## Σ31 (7-32)[11-2] symmetric tilt grain boundary in rock-salt TiN
PBEsol + Landauer transport results
remark: the same calculation in r2SCAN missed its lab check on pure metals' clean boundaries
specific resistance: 1.63 fΩ m²
1 − T̄ (T̄ = mean electron transmission probability): 66.9 %
Landauer conductance per unit area: 0.4114 ×10¹⁵ S/m²

## asymmetric 73° grain boundary (-1 0 4)/(2 0 1) in D022 Al3Ti
PBEsol + Landauer transport results
remark: the same calculation in r2SCAN missed its lab check on pure metals' clean boundaries; a form of nearly equal energy has another resistance
specific resistance: 2.11 fΩ m²
mean probability of electron backscattering into the (-1 0 4) grain for incidence from that grain: 51.1 %
mean probability of electron backscattering into the (2 0 1) grain for incidence from that grain: 54.5 %
Landauer conductance per unit area: 0.2504 ×10¹⁵ S/m²

## the CsCl-type RuAl(110) / C11b MoSi2(110) junction, listed from the bottom up, matched at 11:8 surface cells, strained by up to 2.1%, each crystal's close-packed rows turned from the last one's by 13°
LAK + Landauer transport results
remark: the same calculation in r2SCAN missed its lab check on sharp joins of pure metals; an idealized interface; sensitive to the cell, as the crystal has few channels
specific resistance: 12.2 fΩ m²
mean electron reflection probability 1 − ⟨T⟩, incident from the bottom RuAl lead: 95.7 %
mean electron reflection probability for incidence from the upper MoSi$_{2}$: 44.0 %
Landauer conductance per unit area: 0.05718 ×10¹⁵ S/m²

## the CsCl-type RuAl(110) / 4 atomic planes of bcc Mo(110) / CsCl-type RuAl(110) junction, listed from the bottom up, matched at 2:4:2 surface cells, strained by up to 3.5%, close-packed rows parallel
r2SCAN + Landauer transport results
remark: this method missed its lab check on sharp joins of pure metals; an idealized interface; it has moments that may be an artifact
specific resistance: 5.30 fΩ m²
1 − T̄ (T̄ = mean electron transmission probability): 87.6 %
Landauer conductance per unit area: 0.1652 ×10¹⁵ S/m²

## F-decorated C54 TiSi$_{2}$(001)/C54 TiSi$_{2}$(001) interface (11.9 F atoms nm⁻²), named from the bottom of the stack upward, close-packed rows mutually parallel, a and c taken as the shortest and longest axes
LAK + Landauer transport results
remark: the same calculation in r2SCAN missed its lab check on sharp joins of pure metals; an idealized interface; a lower structure may exist
specific resistance: 18.8 fΩ m²
1 − T̄ (T̄ = mean electron transmission probability): 91.1 %
Landauer conductance per unit area: 0.04834 ×10¹⁵ S/m²

## MnP-type NiSi(010) / 7 atomic planes of N-terminated rock-salt TiN(111) / bcc W(110) junction, stacking listed from the bottom, 4:15:16 coincidence supercell, up to 4.1% strain, close-packed rows aligned
LAK + Landauer transport results
remark: the same calculation in r2SCAN missed its lab check on sharp joins of pure metals; an idealized interface; may not be converged; a lower structure may exist
specific resistance: 7.76 fΩ m²
mean electron reflection probability 1 − ⟨T⟩, incident from the bottom NiSi lead: 81.1 %
mean electron reflectance for downward incidence from the upper W: 84.8 %
Landauer conductance per unit area: 0.1069 ×10¹⁵ S/m²

## Σ7 (21-30)[0001] symmetric tilt grain boundary in hcp Os
r2SCAN + Landauer transport results
remark: this method missed its lab check; may not be converged
specific resistance: 1.50 fΩ m²
1 − T̄ (T̄ = mean electron transmission probability): 63.7 %
Landauer conductance per unit area: 0.4237 ×10¹⁵ S/m²

## bcc Mo(110) / one sheet of graphene / bcc W(110) junction, ordered from the bottom up, 8:11:8 surface-cell coincidence, maximum strain 2.3%, close-packed rows of each crystal rotated from the preceding one's by 11° then 11°, zigzag rows for the 2D layer
r2SCAN + Landauer transport results
remark: this method missed its lab check on sharp joins of pure metals; an idealized interface; a layer is distorted or partly rebuilt
specific resistance: 2.20 fΩ m²
average reflection probability R for electrons incident from the lower Mo side: 73.2 %
mean electron reflectance for downward incidence from the upper W: 62.5 %
Landauer conductance per unit area: 0.3080 ×10¹⁵ S/m²

## Σ17(530)[001] STGB in fcc Rh
PBEsol + Landauer transport results
remark: the same calculation in r2SCAN missed its lab check
specific resistance: 0.361 fΩ m²
1 − T̄ (T̄ = mean electron transmission probability): 45.7 %
Landauer conductance per unit area: 1.268 ×10¹⁵ S/m²

## Ta-terminated rock-salt TaN(111) / C11b MoSi2(110) junction, listed bottom to top, common cell with 7:3 surface unit cells, peak strain 2.6%, successive crystals' close-packed directions rotated 19°
r2SCAN + Landauer transport results
remark: this method missed its lab check on sharp joins of pure metals; an idealized interface; may not be converged; sensitive to the cell, as the crystal has few channels
specific resistance: 8.84 fΩ m²
mean electron reflection probability 1 − ⟨T⟩, incident from the bottom TaN lead: 95.5 %
mean electron reflection probability for incidence from the upper MoSi$_{2}$: 36.3 %
Landauer conductance per unit area: 0.07452 ×10¹⁵ S/m²

## the Σ27 (115)[1-10] symmetric tilt grain boundary in fcc Al
PBEsol + Landauer transport results
remark: the same calculation in r2SCAN missed its lab check
specific resistance: 0.252 fΩ m²
1 − T̄ (T̄ = mean electron transmission probability): 27.9 %
Landauer conductance per unit area: 1.105 ×10¹⁵ S/m²

## Σ33 (714)[11-2] symmetric tilt grain boundary in bcc Nb
LAK + Landauer transport results
remark: the same calculation in r2SCAN missed its lab check
specific resistance: 0.618 fΩ m²
1 − T̄ (T̄ = mean electron transmission probability): 53.5 %
Landauer conductance per unit area: 0.8660 ×10¹⁵ S/m²

## Σ59 (7-13)[11-2] symmetric tilt grain boundary in CsCl-type IrAl
PBEsol + Landauer transport results
remark: the same calculation in r2SCAN missed its lab check on pure metals' clean boundaries; may not be converged
specific resistance: 6.80 fΩ m²
1 − T̄ (T̄ = mean electron transmission probability): 69.2 %
Landauer conductance per unit area: 0.1018 ×10¹⁵ S/m²

## bcc W(110) / Si-terminated fluorite NiSi2(111) junction, listed bottom to top, common cell with 15:8 surface unit cells, peak strain 2%, successive crystals' close-packed directions rotated 5°
LAK + Landauer transport results
remark: the same calculation in r2SCAN missed its lab check on sharp joins of pure metals; an idealized interface
specific resistance: 3.39 fΩ m²
average reflection probability R for electrons incident from the lower W side: 73.1 %
mean electron reflection probability for incidence from the upper NiSi$_{2}$: 61.6 %
Landauer conductance per unit area: 0.1988 ×10¹⁵ S/m²

## junction of (110)-oriented bcc Mo with (111)-oriented fcc Ir, listed bottom to top, common cell with 14:15 surface unit cells, peak strain 1.1%, successive crystals' close-packed directions rotated 11°
PBEsol + Landauer transport results
remark: the same calculation in r2SCAN missed its lab check; an idealized interface
specific resistance: 0.912 fΩ m²
average reflection probability R for electrons incident from the lower Mo side: 47.8 %
mean electron reflectance for downward incidence from the upper Ir: 67.0 %
Landauer conductance per unit area: 0.6297 ×10¹⁵ S/m²

## Σ5 (310)[001] symmetric tilt grain boundary in rock-salt ZrN
LAK + Landauer transport results
remark: the same calculation in r2SCAN missed its lab check on pure metals' clean boundaries
specific resistance: 1.32 fΩ m²
1 − T̄ (T̄ = mean electron transmission probability): 58.9 %
Landauer conductance per unit area: 0.4469 ×10¹⁵ S/m²